First-principles data

Formula  Symmetry  Case  Theory  Result
Rb2NaAlF6  #225  keeping the K2NaAlF6 lattice  r²SCAN  mean NN distance 2.061 Å; mean bond length between the Rb site and its 12 nearest neighbours 2.860 Å
ordered Ba0.5Sr0.5Cu  #123  keeping the BaSrZn2 lattice  r²SCAN  mean NN distance 3.398 Å; mean bond length between the Cu site and its 14 nearest neighbours 3.681 Å
HfIrBi  #216  keeping the HfCoBi lattice  r²SCAN  mean NN distance 2.660 Å; mean bond length between the Ir site and its 8 nearest neighbours 2.660 Å
ceria (CeO2)  Fm-3m  -4.5% biaxial strain in the (110) plane, other dimensions held  r²SCAN  mean NN distance 2.257 Å; minimum first-shell distance around O 2.257 Å; maximum first-shell bond length around oxygen 2.312 Å
HfNi2Si2  #139  keeping the TiNi2Si2 lattice  r²SCAN  mean NN distance 2.342 Å; mean bond length between the Hf site and its 16 nearest neighbours 2.918 Å
Cd3HgZn2Te6  Cm  +3% biaxial strain in the (100) plane, other dimensions held  HSE06  mean NN distance 2.789 Å; minimum first-shell distance around Cd 2.869 Å; maximum first-shell bond length around cadmium 2.902 Å
stannous selenide  #156  keeping the SnS lattice  r2SCAN+rVV10  mean NN distance 2.706 Å; mean bond length between the Se site and its 3 nearest neighbours 2.706 Å
hexagonal tungsten silicide  -  uniaxial [11-20] strain of +1.6%, laterally clamped  r²SCAN  mean NN distance 2.566 Å; minimum first-shell distance around Si 2.556 Å; maximum first-shell bond length around silicon 2.703 Å
ScCuMnGe2  #119  keeping the YCuMnGe2 lattice  GGA-PBEsol  mean NN distance 2.559 Å; mean bond length between the Sc site and its 16 nearest neighbours 3.181 Å
ordered Hf0.5Ti0.5Zn  #99  keeping the HfTiAg2 lattice  r²SCAN  mean NN distance 2.803 Å; avg. 1NN shell distance (Zn site) 2.948 Å
Sc2AlN3  #139  uniaxial [001] strain of +2.25%, laterally clamped  HSE06  mean NN distance 2.123 Å; minimum first-shell distance around Al 2.105 Å; maximum first-shell bond length around aluminum 2.199 Å
tantalum(II) oxide  #129  uniaxial [001] strain of +2.4%, laterally clamped  r²SCAN  mean NN distance 2.187 Å; minimum first-shell distance around Ta 2.187 Å; maximum first-shell bond length around tantalum 2.506 Å